First-principles data

When CoAg2Ni6Cu6 (Fmm2) is calculated with r2SCAN, the DOS within ~0.4 eV of E_F is 0.707 states/eV per atom, the degree of spin polarisation around E_F is -57.42 % and the maximum local spin moment is 1.944 Bohr magnetons.

We ran r²SCAN+D3(BJ)-ATM on NbZr5C5 (C2/m, #12) and found that its DOS within ~0.4 eV of E_F is 0.313 states/eV per atom.

We ran LDA on GaV6Ta4Si (P-3m1, #164) and found that its DOS within ~0.4 eV of E_F is 1.056 states/eV per atom.

We ran PBEsol on TaTiAl10 (R-3) (-1.5% biaxial strain in the (11-20) plane, other dimensions held) and found that its DOS within ~0.4 eV of E_F is 0.442 states/eV per atom, its energy relative to the unstrained structure is 6.514 meV atom⁻¹ and its average in-plane stress (tensile positive) is -4.421 GPa.